Computed values

[rev-vdW-DF2//r²SCAN+rVV10] non-crystalline SiO2 with 4.1 surface OH groups per square nanometer, reaction Ru(tmm)(CO)3 → Ru(tmm)(CO)2* + CO (Ru(tmm)(CO)3 = tricarbonyl(trimethylenemethane)ruthenium) at a full inhibitor layer of phenol (bound by phenol + OH* → C6H5O* + H2O; 4.1 per nm²), less one molecule per cell,, slab cell with a surface area of 1.45 nm² (remark: not checked against measurements; from a constrained structure, not a true saddle; one patch of a glass that a learned potential made; the constraint may raise the top; the slab has a lower form): ΔE‡ relative to the separated reactants = 2.41 eV, reaction barrier from the adsorbed state = 2.96 eV, change in transition-state energy due to the inhibitor (inhibited − uninhibited, most favorable site on each) = 1.33 eV
[transition-state theory on rev-vdW-DF2//r²SCAN+rVV10] bare TiN(100), reaction [C2F3O2]* + Mo(CO)6 → [C2F3O2]Mo(CO)5* + CO at a full inhibitor layer of CF3COOH (bound by CF3COOH → C2O2F3* + ½ H2; 5.6 per nm²), 1.78 nm² cell, gas at 10 Pa (remark: not checked against measurements; from a constrained structure, not a true saddle; with estimated vibrations): log10 k_fwd (k_fwd in s⁻¹, adsorbed reactant) at 250 °C = -58.6
[transition-state theory on rev-vdW-DF2//r²SCAN+rVV10] amorphous HfO2 with 6.7 OH per nm², carrying the product of O-H* + Ru(PhEt)(Et-chd) → O-Ru(PhEt)(Et-chd·H)*, reaction Ru(PhEt)(Et-chd·H)* + H2 → RuH(PhEt)* + Et-chd·H2, 1.19 nm² cell, gas at 10 Pa (remark: not checked against measurements; a lower path may exist; one patch of a glass that a learned potential made; the precursor's own reaction is doubtful; the saddle may be that of another motion): Arrhenius activation energy at 250 °C, relative to the adsorbed state = 1.13 eV, log10 k_fwd (k_fwd in s⁻¹, adsorbed reactant) at 250 °C = 1.1, log10 of the fraction of impinging molecules that react at 250 °C = -12.2
[RPBE//r²SCAN+rVV10] bare (110) face of tungsten, H2O adsorbed on a full inhibitor layer of CF3COOH (bound by CF3COOH → C2OF3* + O* + ½ H2; 3.4 per nm²), slab cell with a surface area of 1.48 nm² (remark: r2SCAN+rVV10 missed its lab check on layers' densities and losses): molecular adsorption energy (negative if bound) = -0.18 eV
[transition-state theory on HSE06-D3(BJ)//r²SCAN+rVV10] Si(100)-(2×1), with one H on each dimer atom, carrying the product of Si-H* + Ru(C6H6)(chd) → Si-Ru(C6H6)(chd·H)*, reaction Ru(C6H6)(chd·H)* + H2 → RuH(C6H6)* + chd·H2, 1.18 nm² supercell, gas pressure 10 Pa (remark: not checked against measurements; a higher saddle may lie on the way; a lower path may exist; the saddle covers only part of the step): log10 k_fwd (k_fwd in s⁻¹, adsorbed reactant) at 250 °C = 1.4
[rev-vdW-DF2//r²SCAN+rVV10] non-crystalline Al2O3 with 7.2 surface OH groups per square nanometer, reaction O-H* + MoCl5 → O-MoCl4* + HCl at a full inhibitor layer of FC6H4NH2 (bound by FC6H4NH2 + OH* → C6H5NF* + H2O; 3.6 per nm²), slab cell with a surface area of 1.11 nm² (remark: not checked against measurements; from a constrained structure, not a true saddle; one patch of a glass that a learned potential made; the slab has a lower form): ΔE‡ relative to the separated reactants = 0.93 eV, change in transition-state energy due to the inhibitor (inhibited − uninhibited, most favorable site on each) = 1.94 eV
[transition-state theory on optB88-vdW//r²SCAN+rVV10] bare (0001) face of ruthenium, tricarbonyl(trimethylenemethane)ruthenium adsorbed on a full inhibitor layer of octylphosphonic acid (bound by OctPO3H2 → PC8H18O3* + ½ H2; 5.7 per nm²), 1.57 nm² supercell, gas pressure 10 Pa (remark: not checked against measurements; with estimated vibrations): log10 of the equilibrium site occupancy (fraction of sites) by the intact molecule at 250 °C, neglecting reactions = -9.9
[HSE06-D3(BJ)//r²SCAN+rVV10] hydroxylated m-ZrO2(-111) slab carrying 4.5 bridging OH per nm², reaction Ru(acac)2(CO)2 → Ru(acac)(CO)2* + acac* (Ru(acac)2(CO)2 = bis(acetylacetonato)dicarbonylruthenium), slab cell with a surface area of 1.33 nm² (remark: r2SCAN+rVV10 missed its lab check on barriers; a higher saddle may lie on the way): ΔE‡ relative to the separated reactants = -1.06 eV
[r²SCAN+rVV10] bare (0001) face of cobalt, reaction MoCl5 → MoCl5* (between the inhibitors) at a full inhibitor layer of butanal (bound by butanal → C4H7O* + ½ H2; 6.1 per nm²), less one molecule per cell,, slab cell with a surface area of 1.47 nm² (remark: not checked against measurements; the inhibitors move aside, over an unknown barrier; the reference layer relaxed to a lower form; the top may be a constrained point on the way into the layer): ΔE‡ relative to the separated reactants = -0.90 eV
[transition-state theory on ωB97M-V//r²SCAN+rVV10] amorphous Ta2O5 at an OH density of 4.7 per nm² with adsorbed Ru(chd)(CO)2*, formed by loss of CO from Ru(chd)(CO)3, H2 adsorbed, 1.27 nm² supercell, gas pressure 10 Pa (remark: not checked against measurements; one patch of a glass that a learned potential made; the precursor's own reaction is doubtful; the slab has a lower form): log10 of the equilibrium site occupancy (fraction of sites) by the intact molecule at 250 °C, neglecting reactions = -7.3
[transition-state theory on r²SCAN+rVV10] Mo(110)-(2×1)-O (0.5 ML, threefold hollow sites), bis(ethylcyclopentadienyl)ruthenium adsorbed on a full inhibitor layer of aniline (bound by aniline → C6H6N* + ½ H2; 3.9 per nm²), 1.82 nm² supercell, gas pressure 10 Pa (remark: not checked against measurements; with estimated vibrations): log10 of the equilibrium site occupancy (fraction of sites) by the intact molecule at 250 °C, neglecting reactions = -8.4
[optB88-vdW//r²SCAN+rVV10] bare Cu(111), tricarbonyl(1,3-cyclohexadiene)ruthenium adsorbed on a full inhibitor layer of butanethiol (bound by BuSH → C4H9S* + ½ H2; 6.1 per nm²), 1.48 nm² cell (remark: not checked against measurements): molecular adsorption energy (negative if bound) = -0.53 eV
[transition-state theory on rev-vdW-DF2//r²SCAN+rVV10] native oxide of Co metal (wurtzite CoO(0001) model, 5.7 bridging OH groups per nm²), reaction O-H* + Ru(EtCp)2 → O-Ru(EtCp)* + EtCpH (Ru(EtCp)2 = bis(ethylcyclopentadienyl)ruthenium) at a full inhibitor layer of (dimethylamino)trimethylsilane (bound by SiMe3(NMe2) + H* → SiC3H9* + C2H7N; 2.8 per nm²), 1.40 nm² supercell, gas pressure 10 Pa (remark: not checked against measurements; from a constrained structure, not a true saddle; this method nearly closes the oxide's gap; with estimated vibrations): log10 k_fwd (k_fwd in s⁻¹, adsorbed reactant) at 250 °C = -38.6
[r²SCAN+rVV10] model native oxide of Mo: a-MoO3, 4.1 OH nm⁻², reaction O-H* + MoCl5 → O-MoCl4* + HCl at a full inhibitor layer of bis(dimethylamino)dimethylsilane (bound by SiMe2(NMe2)2 + H* → SiC4H12N* + C2H7N; 2.0 per nm²), less one molecule per cell,, slab cell with a surface area of 1.46 nm² (remark: not checked against measurements; one patch of a glass that a learned potential made; the reference layer relaxed to a lower form; the top may be a constrained point on the way into the layer): ΔE‡ relative to the separated reactants = -1.00 eV, change in transition-state energy due to the inhibitor (inhibited − uninhibited, most favorable site on each) = -0.70 eV
[optB88-vdW//r²SCAN+rVV10] amorphous Si3N4 with 4.3×10¹⁴ cm⁻² NH2 and 4.3×10¹⁴ cm⁻² NH, reaction NH2* + HexSH → C6H13S* + NH3 (HexSH = hexanethiol), slab cell with a surface area of 1.16 nm² (remark: not checked against measurements; its edge-sharing tetrahedra may be unusually reactive; one patch of a glass that a learned potential made; the slab has a lower form): E(adsorbed products) − E(separated reactants) = -1.11 eV, reaction energy for desorption of the gaseous product = 0.58 eV